Calculated properties

Calculations on non-polar orthorhombic Hf0.5Zr0.5O2 (space group Pbcn) doped with 6.25 cat.% Sn (clamped to the polar phase's (001) plane at -2% biaxial strain, in its own lowest orientation, one quasi-random Hf15Zr15Sn2O64 cell) with DFT (PBEsol) (remark: not checked against measurements) yield a shortest edge of the pseudocubic cell of 4.932 Å, a middle edge of the pseudocubic cell of 5.143 Å and a longest edge of the pseudocubic cell of 5.716 Å. Calculations on ZrO2 (Pca2₁) (clamped to the polar phase's (101) plane at +1% biaxial strain, in its own lowest orientation) with DFT (PBEsol) (remark: not checked against measurements) yield a shortest edge of the pseudocubic cell of 5.062 Å, a middle edge of the pseudocubic cell of 5.101 Å and a longest edge of the pseudocubic cell of 5.276 Å.